First-principles data

compound & symmetry & case & theory & remark & result \\
\hline
MoAu$_3$P$_2$ & P$\bar{6}$m2 & - & r2SCAN+rVV10 & - & V/N 17 A^3/atom \\
MgGe2Se5 & C2221 & - & r2SCAN+rVV10 & - & total magnetic moment per atom 0.0 μ_B/atom \\
SnSiO$_4$ & I$\bar{4}$2m & - & r2SCAN+rVV10 & - & V/N 11 A^3/atom \\
YCo$_2$NiZn$_2$ & Cmmm & - & DFT-r2SCAN & - & formation energy per atom -0.2 eV per atom \\
ludwigite-type NiCoFeO$_2$(BO$_3$) & - & - & r2SCAN+U & the magnetic order is undecided & largest atomic magnetic moment 3.97 μ_B; saturation magnetic polarisation J$_s$ 0.41 T; magnetic energy difference ΔE = E$_{other}$ − E$_{FM}$ (lowest-energy other order) -41 meV per magnetic atom \\
SmNi3Al4O12 & Im-3 & - & DFT-r2SCAN & - & B$_0$ 236 GPa \\
Mg$_3$NbO$_5$ & I4mm & - & DFT-r2SCAN & - & formation energy per atom -2.7 eV per atom \\
Sc$_2$SbS$_5$ & P$\bar{3}$m1 & - & r2SCAN+rVV10 & - & total magnetic moment per atom 0.0 μ_B/atom \\
Li$_4$CoFeS$_4$ & P1 & - & DFT-r2SCAN & - & V/N 17 A^3/atom \\
Mn$_2$AlSn$_3$Si$_3$ & I4/mmm & - & PBEsol+DMFT at 600 K with a fixed double counting & - & share of the density of states projected onto magnetic ions at the poorer gap edge in dynamical mean-field theory (0 if there is no gap or a wide band sets it) 0.00 % \\
Al$_2$VO$_4$ & P4$_1$22 & - & r2SCAN+U & - & total magnetic moment per atom 0.0 μ_B/atom \\
CsAgSn2 & Fd-3m & (511) surface & DFT-r2SCAN & - & surface energy γ 0.3 J/m2 \\
La$_3$MnN$_5$ & I4/mcm & - & DFT-r2SCAN & - & total magnetic moment per atom 0.1 μ_B/atom \\
SrNiC & P42/mmc & - & DFT-r2SCAN & - & V/N 18 A^3/atom \\
TiCr2In & Fm-3m & - & DFT-r2SCAN & - & total magnetic moment per atom 0.2 μ_B/atom \\
K$_4$CdAsP & I4mm & - & DFT-HSE06 & - & theoretical bandgap energy 0.8 eV \\
Ta$_6$MnCo$_9$Si$_2$ & P$\bar{3}$m1 & - & DFT-r2SCAN & - & V/N 13 A^3/atom \\
Ge1 Se6 Y2 Zr1 & #13 & - & HSE06+D3 & - & total magnetic moment per atom 0.0 μ_B/atom \\
ZrRu$_2$O$_6$ & Pmn2$_1$ & - & DFT-r2SCAN & - & formation energy per atom -2.0 eV per atom \\
NiSi$_2$N$_3$ & Cmc2$_1$ & - & DFT-r2SCAN & - & formation energy per atom -0.8 eV per atom \\
Ca$_3$ScAlSb$_4$ & P2$_1$ & - & DFT-r2SCAN & - & calculated density 4.17 g cm⁻³; decomposition energy ΔE$_d$ (compound minus competing phases) 124 meV/atom; crystal binding energy relative to isolated atoms 3.59 eV per atom \\
Fe$_2$SBr$_2$ & C2/m & - & r2SCAN+rVV10 & - & formation energy per atom -0.6 eV per atom \\
ScGa$_3$N$_4$ & Pmn2$_1$ & - & DFT-r2SCAN & - & formation energy per atom -0.9 eV per atom \\
Ba3Sn4Ge2 & C2/m & - & DFT-r2SCAN & - & calculated density 5.71 g cm⁻³; decomposition energy ΔE$_d$ (compound minus competing phases) 28 meV/atom; crystal binding energy relative to isolated atoms 3.64 eV per atom; density of states at the Fermi energy 0.05 per eV per atom \\
LaPdCu$_2$ & Pmma & - & r2SCAN+rVV10 & - & B$_0$ 100 GPa \\
LaYCo$_2$Ru$_2$ & Imm2 & - & DFT-PBEsol & - & formation energy per atom -0.1 eV per atom \\
Zr$_2$Nb$_4$Mn$_{12}$Ga$_9$C$_9$ & C2/m & - & DFT-r2SCAN & - & V/N 12 A^3/atom \\
BaMgSbF & P4/nmm & - & DFT-r2SCAN & - & calculated density 4.81 g cm⁻³; decomposition energy ΔE$_d$ (compound minus competing phases) -29 meV/atom; crystal binding energy relative to isolated atoms 4.00 eV per atom \\
Cs2SrCdI6 & R3 & (2-1-13) surface & r2SCAN+rVV10 & - & surface energy γ 0.2 J/m2 \\
TiTa$_3$C & P2$_1$/m & - & DFT-r2SCAN & - & calculated density 13.16 g cm⁻³; decomposition energy ΔE$_d$ (compound minus competing phases) 58 meV/atom; crystal binding energy relative to isolated atoms 7.62 eV per atom; density of states at the Fermi energy 0.79 per eV per atom \\
V3CoNi2Si3 & Pnma & (111) surface & DFT-r2SCAN & - & surface energy γ 2.5 J/m2 \\
Mn$_3$Cu & Pm$\bar{3}$m & - & DFT-r2SCAN & - & calculated density 6.89 g cm⁻³; decomposition energy ΔE$_d$ (compound minus competing phases) 108 meV/atom; crystal binding energy relative to isolated atoms 3.38 eV per atom; density of states at the Fermi energy 0.63 per eV per atom \\